We ran HSE06 hybrid DFT on interstitial C near the interfaces of SiO2 on 4H-SiC(0001) and (000-1) (6.1 Å into the 4H-SiC from interface 2, the C face, (000-1), of 4H-SiC against SiO2, bonded to 1 C + 2 Si at charge +2, bonded to 4 Si at charge -2) (remark: one site in one model; this method missed its lab check; includes rebonding) and found that its E_opt(+1 → 0) above EV of 4H-SiC is 2.11 eV, its ionic relaxation energy in charge state 0 after a vertical transition from charge state +1 is 0.59 eV, its E_opt(0 → +1) above EV of 4H-SiC is 1.06 eV, its ionic relaxation energy in charge state +1 after a vertical transition from charge state 0 is 0.47 eV and its offset ΔQ of the potential energy minima in the configuration coordinate diagram, +1/0 is 5.7 amu^½ Å.